First-principles data

[PBEsol] BaCuCrAs2 (I-4m2), (100) surface, 6.1 Å film (remark: doubtful: the cells may differ in a second way, such as a distortion that only some of them made, so their differences needn't come from the stated change): spin polarization near the Fermi level = 62.04 %
[PBEsol] tetragonal SrCo2Ga2(100) surface (I4/mmm), 4.1 Å thick (remark: doubtful): spin polarization near the Fermi level = -46.55 %